According to SevenNet-l3i5 (machine-learned potential), the (100) surface of LaNiAlSb (Pmn21) (4.2 Å film) has a surface energy of 0.64 J/m2.
According to LDA+U, the (110) surface plane of V2MgO6 (#12) (6.5 Å thick film) (remark: doubtful: it includes the strain energy of another functional's geometry) has a surface energy of 0.75 J/m2.
At the DFT (PBE) level, the (010) surface plane of GaCuCoAs (#31) (17.3 Å thick film) shows a surface energy of 1.48 J/m2.
At the DFT (PBE) level, the (110) surface plane of Cu3Fe (#123) (7.2 Å thick film) shows a surface energy of 1.64 J/m2.
At the DFT (PBEsol) level, the (111) surface plane of fluorite-type NiSi2 (9.3 Å thick film) shows a surface energy of 1.21 J/m2.
According to DFT (PBE), the (11-20) surface plane of KRbH2 (#166) (4.1 Å thick film) has a surface energy of 0.23 J/m2.
According to rev-vdW-DF2, the (110) surface plane of CuAu3 (#123) (4.1 Å thick film) (remark: doubtful: it includes the strain energy of another functional's geometry) has a surface energy of 1.33 J/m2.
At the DFT (PBEsol) level, the (111) surface plane of face-centered cubic Ru (19.8 Å thick film) (remark: doubtful: it includes the strain energy of another functional's geometry) shows a surface energy of 2.75 J/m2.